DFT results

According to DFT-PBEsol, a 5-atom aluminum nucleus on clean TiN(111) (Ti-terminated) (most stable isomer not lying flat on the surface) (remark: the slab's magnetism may be an artefact) has a shortest Al-Al distance within the cluster of 2.58 Å, a shortest distance to a surface Ti atom of 2.60 Å, a net Bader charge on the cluster of -1.57 e, a net Hirshfeld spin moment on the cluster of 0.0 μB and an adhesion energy against the free cluster frozen in this shape (positive if bound) of 11.16 eV.

At the r2SCAN+rVV10 level, 2-atom aluminum cluster on the (111) surface of iridium (lowest-energy flat-lying configuration) shows a shortest Al-Al distance within the cluster of 2.75 Å, a shortest distance to a surface Ir atom of 2.46 Å, a net Bader charge on the cluster of 2.78 e, a net Hirshfeld spin moment on the cluster of 0.0 μB and an adhesion energy against the free cluster frozen in this shape (positive if bound) of 7.96 eV.

At the r2SCAN+rVV10 level, a 6-atom Al cluster on Si(111), with one CH3 on each top Si atom (lowest flat-lying form) shows a shortest Al-Al distance within the cluster of 2.49 Å, a shortest distance to a surface H atom of 3.10 Å, a net Hirshfeld spin moment on the cluster of 0.0 μB and an adhesion energy against the free cluster frozen in this shape (positive if bound) of 0.68 eV.

According to r2SCAN+rVV10, the Al_6 cluster on Ru(0001) with a 1/4 ML (2×2) O overlayer in hcp hollow sites (most stable isomer not lying flat on the surface) (remark: the slab's magnetism may be an artefact) has a shortest Al-Al distance within the cluster of 2.59 Å, a shortest distance to a surface O atom of 1.79 Å, a net Bader charge on the cluster of 5.94 e, a net Hirshfeld spin moment on the cluster of 0.6 μB and an adhesion energy against the free cluster frozen in this shape (positive if bound) of 14.24 eV.